## SrPb2B2O6 (P-3, no. 147)
r²SCAN+rVV10 results
mean Bader basin volume (Sr): 16.9 Å³
mean Bader basin volume (Pb): 29.4 Å³
mean Bader basin volume (B): 1.7 Å³
mean Bader basin volume (O): 17.1 Å³

## RbCuCl4 (C2/c)
r²SCAN+rVV10 results
mean Bader basin volume (Rb): 26.4 Å³
mean Bader basin volume (Cu): 11.0 Å³
mean Bader basin volume (Cl): 29.0 Å³

## C5H11CuNO7S (P21)
r²SCAN+rVV10 results
mean Bader basin volume (N): 9.7 Å³
mean Bader basin volume (H): 3.3 Å³
mean Bader basin volume (Cu): 9.5 Å³
mean Bader basin volume (C): 6.5 Å³
mean Bader basin volume (O): 16.7 Å³
mean Bader basin volume (S): 26.8 Å³

## Ca3CdBr6Cl2 (C2/m)
r²SCAN+rVV10 results
mean Bader basin volume (Ca): 13.6 Å³
mean Bader basin volume (Cd): 16.9 Å³
mean Bader basin volume (Br): 38.4 Å³
mean Bader basin volume (Cl): 34.8 Å³

## Al8MgY3 (R3m, no. 160)
r2SCAN results
mean Bader basin volume (Y): 17.1 Å³
mean Bader basin volume (Mg): 7.4 Å³
mean Bader basin volume (Al): 22.3 Å³

## K3AsO3Se (P21/m, no. 11)
r2SCAN results
mean Bader basin volume (K): 21.5 Å³
mean Bader basin volume (As): 10.3 Å³
mean Bader basin volume (O): 19.4 Å³
mean Bader basin volume (Se): 42.5 Å³

## Ti2Mo13 (P-1)
r2SCAN results
mean Bader basin volume (Ti): 9.9 Å³
mean Bader basin volume (Mo): 16.5 Å³

## GaCu2DySr2O7 (Ima2, no. 46)
r²SCAN+U results
mean Bader basin volume (Sr): 16.4 Å³
mean Bader basin volume (Dy): 12.7 Å³
mean Bader basin volume (Cu): 9.6 Å³
mean Bader basin volume (Ga): 9.6 Å³
mean Bader basin volume (O): 13.4 Å³

## SnGeOF2 (C2/m, no. 12)
r²SCAN+rVV10 results
mean Bader basin volume (Sn): 23.9 Å³
mean Bader basin volume (Ge): 19.1 Å³
mean Bader basin volume (O): 14.2 Å³
mean Bader basin volume (F): 14.0 Å³

## CH6Cl6N3Sb (P21/c, no. 14)
r²SCAN+rVV10 results
mean Bader basin volume (Sb): 12.2 Å³
mean Bader basin volume (C): 4.0 Å³
mean Bader basin volume (N): 16.4 Å³
mean Bader basin volume (H): 3.1 Å³
mean Bader basin volume (Cl): 31.2 Å³

## Ru2CaC2 (Fddd, no. 70)
r2SCAN results
mean Bader basin volume (Ca): 12.8 Å³
mean Bader basin volume (Ru): 15.8 Å³
mean Bader basin volume (C): 11.4 Å³

## AgRu2Y4 (R-3m, no. 166)
r2SCAN results
mean Bader basin volume (Y): 17.3 Å³
mean Bader basin volume (Ru): 34.3 Å³
mean Bader basin volume (Ag): 24.0 Å³

## ZnCu7Si2 (I4/mmm, no. 139)
r2SCAN results
mean Bader basin volume (Cu): 12.9 Å³
mean Bader basin volume (Zn): 12.4 Å³
mean Bader basin volume (Si): 13.7 Å³

## AuLaCaSe3 (Cmcm, no. 63)
r²SCAN+rVV10 results
mean Bader basin volume (Ca): 14.7 Å³
mean Bader basin volume (La): 21.0 Å³
mean Bader basin volume (Au): 24.0 Å³
mean Bader basin volume (Se): 31.4 Å³

## AgTlTe (Pnma, no. 62)
r²SCAN+rVV10 results
mean Bader basin volume (Tl): 28.8 Å³
mean Bader basin volume (Ag): 21.2 Å³
mean Bader basin volume (Te): 33.0 Å³

## BaPbO2 (P21/c)
r2SCAN results
mean Bader basin volume (Ba): 24.6 Å³
mean Bader basin volume (Pb): 24.6 Å³
mean Bader basin volume (O): 15.8 Å³

## α-Sn2Bi2O7 (Cc, no. 9)
r2SCAN results
mean Bader basin volume (Bi): 18.6 Å³
mean Bader basin volume (Sn): 10.0 Å³
mean Bader basin volume (O): 13.9 Å³

## SbF3 (Pnma, no. 62)
r²SCAN+rVV10 results
mean Bader basin volume (Sb): 17.2 Å³
mean Bader basin volume (F): 14.6 Å³

## TlCd3C4O12 (R32, no. 155)
r2SCAN results
mean Bader basin volume (Tl): 21.1 Å³
mean Bader basin volume (Cd): 14.6 Å³
mean Bader basin volume (C): 3.2 Å³
mean Bader basin volume (O): 14.1 Å³

## KHTeO3 (P-1, no. 2)
r2SCAN results
mean Bader basin volume (K): 20.7 Å³
mean Bader basin volume (H): 1.6 Å³
mean Bader basin volume (Te): 20.4 Å³
mean Bader basin volume (O): 18.0 Å³

## Al5Fe6Ti (C2/m, no. 12)
r2SCAN results
mean Bader basin volume (Ti): 9.3 Å³
mean Bader basin volume (Fe): 17.5 Å³
mean Bader basin volume (Al): 6.7 Å³

## Tl2(C2H2O4)(C2O4) (P21/c)
r²SCAN+rVV10 results
mean Bader basin volume (Tl): 27.4 Å³
mean Bader basin volume (H): 1.2 Å³
mean Bader basin volume (C): 4.4 Å³
mean Bader basin volume (O): 15.0 Å³

## BiBa6Sb2I3 (C2/m, no. 12)
r²SCAN+rVV10 results
mean Bader basin volume (Ba): 31.6 Å³
mean Bader basin volume (Bi): 61.9 Å³
mean Bader basin volume (Sb): 60.1 Å³
mean Bader basin volume (I): 58.0 Å³

## Be2CdSe3 (Fdd2, no. 43)
r2SCAN results
mean Bader basin volume (Cd): 20.4 Å³
mean Bader basin volume (Be): 2.5 Å³
mean Bader basin volume (Se): 32.5 Å³

## SnPdNiSc (F-43m, no. 216)
r2SCAN results
mean Bader basin volume (Sc): 10.4 Å³
mean Bader basin volume (Ni): 15.7 Å³
mean Bader basin volume (Pd): 19.6 Å³
mean Bader basin volume (Sn): 19.6 Å³

## PdNi3Zr2HfAs4 (Pm, no. 6)
r2SCAN results
mean Bader basin volume (Hf): 13.7 Å³
mean Bader basin volume (Zr): 13.7 Å³
mean Bader basin volume (Ni): 13.3 Å³
mean Bader basin volume (Pd): 17.3 Å³
mean Bader basin volume (As): 20.8 Å³

## Co5Cr (Cm, no. 8)
r2SCAN results
mean Bader basin volume (Cr): 10.1 Å³
mean Bader basin volume (Co): 11.1 Å³

## ordered Mg0.5Zn0.5InF3 (Fm-3m, no. 225)
r2SCAN results
mean Bader basin volume (Mg): 4.6 Å³
mean Bader basin volume (Zn): 8.6 Å³
mean Bader basin volume (In): 22.5 Å³
mean Bader basin volume (F): 13.2 Å³

## Y3LaTe6 (P21/m, no. 11)
r²SCAN+rVV10 results
mean Bader basin volume (La): 23.3 Å³
mean Bader basin volume (Y): 16.6 Å³
mean Bader basin volume (Te): 43.3 Å³

## Pt2Ta4C (Fd-3m, no. 227)
r2SCAN results
mean Bader basin volume (Ta): 13.9 Å³
mean Bader basin volume (Pt): 20.5 Å³
mean Bader basin volume (C): 11.7 Å³

## Fe4DyBaO7 (P1, no. 1)
r²SCAN+U results
mean Bader basin volume (Ba): 24.3 Å³
mean Bader basin volume (Dy): 13.5 Å³
mean Bader basin volume (Fe): 10.8 Å³
mean Bader basin volume (O): 14.2 Å³

## Cu2Mg3Y2 (C2/m, no. 12)
r2SCAN results
mean Bader basin volume (Y): 18.7 Å³
mean Bader basin volume (Mg): 16.2 Å³
mean Bader basin volume (Cu): 33.5 Å³